compound, space group, system, theory, remark, result
CdI2-type SnSe2, -, "Se-site F (FSe), at the chemical potential limit most favorable to the defect", r2SCAN+rVV10 with HSE06 band edges, -, formation energy E_f of the defect with charge +1 for a Fermi level at the top of the valence band -0.37 eV; formation energy E_f of the defect with charge 0 for a Fermi level at the top of the valence band 0.91 eV
Nd7S6Cl9, P2/c, "(3 1 1) surface plane, top layer Cl, then Cl, Cl and S2Cl2", r2SCAN+rVV10, 4f levels left out, position of filled surface states above the valence band edge 0.13 eV; mean in-plane tensile surface stress 1.3 N/m
HgCd2Te2Se, Cmc21, -, r2SCAN+rVV10 with HSE06 band edges, -, p-type doping limit above the VBM -0.23 eV; n-type doping limit below the CBM -0.33 eV
α-quartz SiO2, P3221, Al on Si's site next to interstitial F, r²SCAN, Al_Si–F_i(0) can rearrange into a lower defect; Al_Si–F_i can rearrange into a lower defect; F_i can rearrange into a lower defect, Eb for Al_Si^{0} + F_i^{0} -> (Al_Si-F_i)^{0} (energy cost of separating the pair) 0.95 eV
ZrSiO4, I41/amd, "interstitial F diffusion, zircon-type, -1 charge state", HSE06, -, migration barrier height along [0 0 1] 0.06 eV
Fe3N, C2221, "neutral Fe-site vacancy (VFe), Wyckoff 4a, (x, y, z) = (0.16, 0, 0), Fe-rich chemical potentials", r²SCAN, -, formation energy E_f 0.76 eV
ordered Ga0.5Al0.5N, P3m1, antisite N on the Ga sublattice (NGa), r2SCAN with HSE06 band edges, -, transition level ε(1+/2+) measured from the VBM 0.72 eV; transition level ε(1+/2+) measured down from the CBM 3.49 eV; transition level ε(0/1+) measured from the VBM 2.10 eV; donor ionization energy (0/1+) 2.11 eV; acceptor ionization energy (1-/0) 2.77 eV; transition level ε(1-/0) measured down from the CBM 1.45 eV
Rb2Cu(H2P2O7)2·2H2O, P-1, "(1 0 0) surface plane, top layer H (out of HO), then O (out of HO) and Rb", r²SCAN, -, outward shift δz of outer H atoms with respect to mid-slab -0.95 Å
GeS2, P42/nmc, "Cl on S's site, in the growth that favours it most", r2SCAN+rVV10 with HSE06 band edges, -, formation energy E_f of the defect with charge +1 for a Fermi level at the top of the valence band -0.03 eV; formation energy E_f of the defect with charge 0 for a Fermi level at the top of the valence band 1.30 eV; formation energy E_f of the defect with charge -1 for a Fermi level at the top of the valence band 2.93 eV
4H-SiC, -, N–As complex (N_i–As_Si), HSE06, N_i can rearrange into a lower defect, Eb for Fermi energy at the valence band edge (energy cost of separating the pair) -0.71 eV; Eb for Fermi energy at mid-gap (energy cost of separating the pair) 0.12 eV; Eb for Fermi energy at the conduction band edge (energy cost of separating the pair) 0.52 eV; Eb for neutral pair from neutral constituents (energy cost of separating the pair) 1.61 eV
ordered Ge0.75Si0.25O2, P3221, O interstitial (O_i), HSE06, -, transition level ε(1+/2+) measured from the VBM 1.56 eV; transition level ε(1+/2+) measured down from the CBM 4.38 eV; transition level ε(0/1+) measured from the VBM 1.70 eV; donor ionization energy (0/1+) 4.24 eV; acceptor ionization energy (1-/0) 3.62 eV; transition level ε(1-/0) measured down from the CBM 2.32 eV
MgGeF6, R-3, "(01-12) surface plane, top layer F, then 2 F, from the bulk band edges", r²SCAN, -, IP 11.16 eV
wolframite-type ScNbO4, P2/c, Cr on Sc's site, r2SCAN with HSE06 band edges, -, transition level ε(2+/3+) measured from the VBM 1.29 eV; transition level ε(2+/3+) measured down from the CBM 3.84 eV; transition level ε(1+/2+) measured from the VBM 1.59 eV; transition level ε(1+/2+) measured down from the CBM 3.54 eV; transition level ε(0/1+) measured from the VBM 1.92 eV; donor ionization energy (0/1+) 3.21 eV
ZrS3, P21/m, "Zr-site vacancy (VZr), at the chemical potential limit most favorable to the defect", r2SCAN+rVV10 with HSE06 band edges, further charges may be stable, formation energy E_f of the defect with charge +2 for a Fermi level at the top of the valence band 2.23 eV; formation energy E_f of the defect with charge +1 for a Fermi level at the top of the valence band 2.18 eV; formation energy E_f of the defect with charge 0 for a Fermi level at the top of the valence band 2.53 eV; formation energy E_f of the defect with charge -1 for a Fermi level at the top of the valence band 3.45 eV; formation energy E_f of the defect with charge -2 for a Fermi level at the top of the valence band 5.42 eV
TlCrTe2, P-3m1, "(10-10) surface plane, top layer Te, then TlCr", r2SCAN+rVV10, -, mean in-plane tensile surface stress 0.4 N/m
CeMg2Si2-type BaPd2As2, -, "(1 0 0) surface plane, top layer BaPd, then PdAs2 and, on the other side, top layer PdAs2, then BaPd", r²SCAN, -, γ_avg 1.13 J/m2; mean surface stress (fxx + fyy)/2 (tension positive) 0.4 N/m
Y4C7, P21/c, "C-site Al (AlC), lattice site 4e (0.3, 0.65, 0.24), growth environment where the defect forms most readily", r2SCAN with HSE06 band edges, -, energy of defect formation with the Fermi level at the gap centre 3.14 eV
Ag2Ti4O9, C2/m, "Ag interstitial (Ag_i), chemical potential limit: equilibrium with host decomposition phases", r2SCAN with HSE06 band edges, -, energy of defect formation with the Fermi level at the gap centre 0.61 eV
HgIn4Te2Se, P2/m, "(1 0 -1) surface plane, top layer a half-occupied layer of In, then HgTe and, on the other side, top layer a half-occupied layer of In, then In and TeSe", r2SCAN+rVV10, -, γ_avg 0.47 J/m2; mean surface stress (fxx + fyy)/2 (tension positive) 0.9 N/m
YOF, R-3m, "In migration by the interstitial mechanism, rhombohedral, charge +1", HSE06, -, migration barrier in the (0 0 1) plane 1.53 eV
HgGa4Sb4Te, R3m, -, r2SCAN+rVV10 with HSE06 band edges, -, p-type doping limit above the VBM 0.22 eV; n-type doping limit below the CBM -0.01 eV
monoclinic HfO2, P21/c, Ca on Hf's site next to Sc on Hf's site, r²SCAN, -, Eb for Ca_Hf^{2-} + Sc_Hf^{1-} -> (Ca_Hf-Sc_Hf)^{3-} (energy cost of separating the pair) -0.34 eV
monoclinic ZrO2, P21/c, Ca on Zr's site next to Ge on Zr's site, HSE06, -, net spin magnetic moment ms at defect charge -2 0 μB; net spin magnetic moment ms at defect charge -4 0 μB
KTbS2, R-3m, S interstitial (S_i), r2SCAN+rVV10 with HSE06 band edges, further charges may be stable, no. of unpaired electrons for defect charge +2 0.00; no. of unpaired electrons for defect charge +1 1; no. of unpaired electrons for defect charge 0 0.00; no. of unpaired electrons for defect charge -2 0.00
Zr6ON2, Pnnm, "(112) surface, ending in Zr over Zr and N", r²SCAN, -, mean in-plane tensile surface stress 2.1 N/m
NaPr(SeO4)2, P-1, "H at an interstitial site (H_i), chemical potential limit: equilibrium with host decomposition phases", r2SCAN with HSE06 band edges, -, energy of defect formation with the Fermi level at the gap centre 0.82 eV
Ba2Mg(BO3)2, R-3m, B-site vacancy (VB), r2SCAN with HSE06 band edges, further charges may be stable, no. of unpaired electrons for defect charge +2 1; no. of unpaired electrons for defect charge +1 0.00; no. of unpaired electrons for defect charge -1 2; no. of unpaired electrons for defect charge -2 1; no. of unpaired electrons for defect charge -3 0.00
rutile-type MgH2, -, "(1 0 0) surface plane, top layer H, then Mg", r²SCAN, -, surface energy σ 0.65 J/m2
Ca6InO8, Fm-3m, "(110) surface, ending in Ca2InO4 over 2 O", r²SCAN, -, WF 5.14 eV
MgHg2S3, Cmc21, antisite S on the Hg sublattice (SHg), r2SCAN+rVV10 with HSE06 band edges, further charges may be stable, transition level ε(1+/2+) measured from the VBM 0.63 eV; transition level ε(1+/2+) measured down from the CBM 1.12 eV; transition level ε(0/1+) measured from the VBM 0.69 eV; donor ionization energy (0/1+) 1.07 eV; transition level ε(2-/0) measured from the VBM 1.27 eV; transition level ε(2-/0) measured down from the CBM 0.49 eV
Li8Bi2PdO10, C2/m, "(2 0 -5) surface plane, top layer Li8Bi2PdO10, then Li8Bi2PdO10", r²SCAN, -, mean in-plane tensile surface stress 1.4 N/m
Ba(BF4)2, C2/m, "B-site vacancy (VB), at the chemical potential limit most favorable to the defect", r2SCAN with HSE06 band edges, -, energy of defect formation with the Fermi level at the gap centre 1.01 eV